crystal; symmetry; method; remark; calculated minimum direct gap minus fundamental gap from G0W0, excluding exciton binding [eV]
tetragonal zircon VBiO₄; I4₁/amd; G₀W₀@r2SCAN; -; 0.00
monoclinic PbSeO₄; C2/c; G₀W₀@r2SCAN; -; 0.16
orthorhombic InCdBr₃; Pnma; G₀W₀@r2SCAN; -; 0.09
orthorhombic CsBa₃CN₅F₄; Cmme; G₀W₀@r2SCAN; -; 0.00
trigonal Dy₄O₅S; P3̄m1; G₀W₀@r2SCAN; 4f levels left out; 0.12